DFT results

Formula & Symmetry & Case & Theory & Remark & Result \\
\hline
ordered ScGa2.5Al0.5 & Pbam & - & HSE06 & - & D(E) averaged from about 0.4 eV below to about 0.4 eV above EF 0.309 states/eV per atom \\
LaRh2O6 & P-31m & - & PBEsol & - & D(E) averaged from about 0.4 eV below to about 0.4 eV above EF 0.678 states/eV per atom; near-EF spin polarization -16.14 %; largest on-site spin moment 0.713 μB \\
Ba5Al5Sn & P-6m2 & - & WC & doubtful & D(E) averaged from about 0.4 eV below to about 0.4 eV above EF 0.447 states/eV per atom \\
PdCo2 & P-62m & - & r2SCAN+rVV10 & - & D(E) averaged from about 0.4 eV below to about 0.4 eV above EF 0.777 states/eV per atom; near-EF spin polarization -66.14 %; largest on-site spin moment 2.022 μB \\
PbMn2O6 & P-31m & Al substituting for Mn, 1 in 6 & MVS & not the ground state & D(E) averaged from about 0.4 eV below to about 0.4 eV above EF 0.257 states/eV per atom; near-EF spin polarization 99.06 %; net spin magnetic moment per cell 14 μB; largest on-site spin moment 2.975 μB \\
Ag3Au8Sr & Cm & - & HSE06 & - & D(E) averaged from about 0.4 eV below to about 0.4 eV above EF 0.239 states/eV per atom \\
AlIr2Mn2Ti2Ge & P-4m2 & neutral Ir on the Ge site, calculated in a cell of 32 atoms & PBEsol & - & D(E) averaged from about 0.4 eV below to about 0.4 eV above EF 0.690 states/eV per atom; near-EF spin polarization -0.34 %; net spin magnetic moment per cell 1.505 μB; largest on-site spin moment 0.543 μB \\
ordered Hf0.25Zr0.75 & Pmm2 & neutral Zr self-interstitial, calculated in a cell of 32 atoms & PBEsol & - & D(E) averaged from about 0.4 eV below to about 0.4 eV above EF 1.143 states/eV per atom \\
Mn2Cr3V3 & Pmmm & Sn substituting for Cr (next to 2 Cr and 6 V), on 1 of 12 sublattice sites & WC & - & D(E) averaged from about 0.4 eV below to about 0.4 eV above EF 0.659 states/eV per atom \\
L10 CoPt & P4/mmm & Ir substituting for Pt, 25% Ir & PBEsol & - & D(E) averaged from about 0.4 eV below to about 0.4 eV above EF 1.290 states/eV per atom; near-EF spin polarization -29.46 %; net spin magnetic moment per cell 8.621 μB; largest on-site spin moment 1.765 μB \\
WV2IrO8 & Imm2 & Mo substituting for V (site 2 of 2), 1 in 6 & HSE06 & - & D(E) averaged from about 0.4 eV below to about 0.4 eV above EF 0.001 states/eV per atom; net spin magnetic moment per cell 8 μB; largest on-site spin moment 1.643 μB \\
Pd2Co5Fe3 & P3m1 & Al substituting for Fe (site 3 of 3), 11.1% Al doping & r²SCAN & doubtful: the cells may differ in a second way, such as a distortion that only some of them made, so their differences needn't come from the stated change & D(E) averaged from about 0.4 eV below to about 0.4 eV above EF 0.861 states/eV per atom; near-EF spin polarization -66.04 %; net spin magnetic moment per cell 51.9 μB; largest on-site spin moment 3.035 μB \\